Crystal  Symmetry  System  Functional  Remark  Total spin moment per cell [μB]  Largest local spin magnetic moment μ_spin [μB]
plutonium oxyfluoride  P4/nmm, #129  point defect Cl_O, sublattice concentration 1/8  PBEsol  -  41  4.341
rock-salt tin monoselenide  Fm-3m, #225  point defect Co_Sn, x_Co = 12.5%  LDA  -  2.938  2.024
K2BaMnV2O8  P-3m1, #164  neutral point defect v_O (2-fold site), supercell size: 28 atoms  r2SCAN+rVV10  -  10  4.282
In3GaAs4  P-4m2, #115  neutral point defect As_i, supercell size: 32 atoms  LDA  doubtful: the moment doesn't fit the electron count, so bands are partly filled on this k-mesh  0.703  0.202